First-principles data

According to PET-MAD-S 1.6 (machine-learned potential), the (100) face of MnP-type SnPd (12.2 Å film) has an E_surf of 1.24 J m-2.
At the rev-vdW-DF2 level, the neutral point defect Si_W (next to 2 Ge and 8 Si) in W4Ge3Si5 (space group Amm2) (24-atom cell, from the pure elements) shows a defect formation enthalpy ΔH_f of 4.20 eV.
According to PBE, Ga substituting for Ge in pyrochlore Y2Ge2O7 (space group Fd-3m) (1 in 8) has a unit-cell edge length a of 10.04 angstrom, a mean distance between the dopant and its 6 nearest neighbours of 2.007 angstrom and a relative change in volume per atom of 0.750 %.
At the LDA level, a 2D slab of alpha-As (1 layer) shows an EA of 3.80 eV.
At the PBE level, a (100) film of GeSiN2O (about 10 Å thick (on the ordered crystal's own axes), with As for the outermost N) shows an E_vac − E_VBM of 5.28 eV.
At the PBEsol level, the (110) surface of rock-salt ScN (space group Fm-3m) (11.1 Å film) shows a mean NN distance of 2.157 angstrom, a z_max − z_min of the slab's atomic positions of 9.293 angstrom and a minimum interatomic distance of 2.103 angstrom.
According to PBE, the neutral point defect V_Zn (site 1 of 3) in Zn3CdO4 (space group P3m1) (32-atom cell) (remark: doubtful: the moment doesn't fit the electron count, so bands are partly filled on this k-mesh) has a net μ_spin per cell of 1.75 μB and a maximum local spin moment of 0.272 μB.
According to GFN1-xTB (tight binding), GaAlP2 (space group P-4m2) has a bulk modulus of 69 GPa.
At the PBEsol level, the (0001) surface of Co3Ru (space group P63/mmc) (6.0 Å film) (remark: doubtful) shows a magnetic moment of 0.98 μ_B/atom.
At the PBEsol level, K3TaNb2O9 (space group Cmmm) shows a unit-cell edge length a of 5.637 angstrom, a b of 16.91 angstrom, a unit cell dimension c of 3.986 angstrom, a density of 5.489 g/cm³, a mean NN distance of 2.156 angstrom and an average bond length from Nb to its 6 closest atoms of 1.993 angstrom.
According to PBE+D3(BJ), the neutral point defect V_N (site 2 of 2) in β-Ge3N4 (space group P63/m) (28-atom cell) (remark: doubtful) has a net μ_spin per cell of 0.384 μB and a maximum local spin moment of 0.062 μB.
According to PBE+D3(BJ), a 2D slab of GaTlSSe (space group P3m1) (2 layers) (remark: doubtful) has an EA of 4.60 eV.